Crystal  System  Functional  Remark  Result
Ru (0001) bonded to ZrSiO4 (100)  -  r²SCAN+rVV10  this method failed a lab check: a work of adhesion's change between two substrates  ideal work of separation 1.10 J/m²; adhesion work (no more than twice the surface energy of the metal) 1.10 J/m²; contact angle (CA) 131 degrees
NiTe2/ML h-BN junction  -  r²SCAN+rVV10 with HSE06 band edges  -  barrier height ΦBn 3.36 eV; barrier height ΦBp 2.261 eV
Te in place of Ge or Si at the interface of Ge on Si(110)  1.59×10¹⁴ per cm²  r²SCAN  -  E(Si site, interior of Si) − E(main interface site) 0.13 eV; energy change on moving the impurity from the main interface site to a lattice site in the fifth silicon atomic layer 0.14 eV; energy difference ΔE (substitutional site in the 3rd Si atomic plane minus main interfacial site) 0.17 eV; E(Si site, 2nd atomic layer of Si) − E(main interface site) 0.21 eV; ΔE vs. main interface site (Si site, atomic layer 1 of Si) 0.23 eV; ΔE vs. main interface site (Ge site, atomic layer 1 of Ge) 0.07 eV
InAs/GaAs0.0625Sb0.9375 heterostructure, (001) orientation, at the in-plane lattice constant of GaAs0.0625Sb0.9375  -  HSE06 with spin–orbit coupling  -  ΔEc (GaAs0.0625Sb0.9375 relative to InAs) 0.808 eV; ΔEv (InAs relative to GaAs0.0625Sb0.9375) -0.550 eV; computed bandgap of InAs 0.303 eV; computed bandgap of GaAs0.0625Sb0.9375 0.561 eV
MoSi2–Si (111) interface, with segregated Zr  -  r²SCAN  -  specific interfacial energy 1.20 J/m²
C2/c BiVO4 (010) deposited on Pnma GeSe (001)  -  r²SCAN+rVV10  -  ideal work of separation 0.37 J/m²; minimum distance across the interface d_min 1.97 Å; interfacial dipole shift 0.54 eV
crystalline Hf3Al/Al2O3 interface  -  r²SCAN  a learned potential made the glass  separated-electrode WF 3.974 eV; unrelaxed Wad 3.491 J/m²
TiSe2/ML PbI2 junction  -  r²SCAN+rVV10 with HSE06 band edges  this method failed a lab check: a barrier's change between two contacts, against spectra  barrier height ΦBp 1.364 eV
P4/nmm PrOCl (001) covered by P-4m2 AlInAs2 (001) [zincblende (100)]  -  r²SCAN+rVV10 with HSE06 band edges  4f levels left out  ΔEv (AlInAs2 relative to PrOCl) 3.08 eV; ΔEc (AlInAs2 relative to PrOCl) -1.41 eV
PtSi–ZnS (110) interface  -  r²SCAN with HSE06 band edges  this method failed a lab check: a barrier's change between two contacts on one III–V crystal; this method failed a lab check: a barrier's change between two nitrides or other such compounds on Si or Ge  barrier height ΦBn 1.71 eV; barrier height ΦBp 1.64 eV
P4/nmm BiOI(001) on I-42d AgAlTe2(103)  -  r²SCAN+rVV10  -  ideal work of separation 0.15 J/m²; minimum distance across the interface d_min 3.03 Å; interfacial dipole shift -0.31 eV
Au (111) bonded to BaO (110)  -  r²SCAN+rVV10  -  equilibrium interfacial distance d0 2.77 Å